[r²SCAN] Co2Ni6Zn (Immm): formation energy = -0.02 eV/atom
[r²SCAN] Y2InGa3O9 (P6_3cm): formation energy = -2.63 eV/atom
[r²SCAN] YTh2H6 (Cmmm): formation energy = -0.66 eV/atom
[GGA-PBEsol] CaAu2 (Imma): formation energy = -0.68 eV/atom
[r2SCAN+rVV10] Se8S (P2/c): formation energy = 0.03 eV/atom
[HSE] CsBa2Br5 (Cmcm): formation energy = -2.29 eV/atom
[HSE] platinous sulfide (P4_2/m): formation energy = -0.57 eV/atom [experiment: PtS (P42/mmc): formation enthalpy = -19.86 kcal/mol (298 K)]
[r²SCAN] MoOs3 (Pmm2): formation energy = -0.01 eV/atom
[r2SCAN+D4] delta-Sb2Te: formation energy = -0.06 eV/atom
[r²SCAN] SrIr2CdBi2 (P-4m2): formation energy = -0.06 eV/atom
[HSE] Y7ScO12 (R-3): formation energy = -3.72 eV/atom
[r²SCAN] Ca3Cu2Zn2P4 (P-3m1): formation energy = -0.93 eV/atom
[r²SCAN] TiW5Ru3Sn (P4/nmm): formation energy = -0.17 eV/atom
[r²SCAN] Y3Zr9Pt9Au3Sb16 (R3): formation energy = -0.89 eV/atom
[r²SCAN] Be4BC (P4/mmm): formation energy = -0.07 eV/atom
[r²SCAN] Na2ZnPbSn4 (P1): formation energy = -0.14 eV/atom
[r²SCAN] CaGa2O4 (Pmmn), no spin: formation energy = -2.43 eV/atom
[r2SCAN+U+rVV10] TlPbMn2SeBr5 (P2_1/m): formation energy = -1.07 eV/atom
[r²SCAN] Zr2Ta2O9 (P2/m): formation energy = -3.36 eV/atom
[r²SCAN] CsAlTiO4 (F-43m): formation energy = -3.04 eV/atom
[r2SCAN+rVV10] CdZnInSbTe2 (Cc): formation energy = -0.38 eV/atom
[r²SCAN] LiLa2VO6 (P-1): formation energy = -3.25 eV/atom
[optB86b-vdW] Pd2Hg (P-3m1): formation energy = -0.05 eV/atom
[r2SCAN+rVV10] Ag2NOF7 (P1): formation energy = -1.00 eV/atom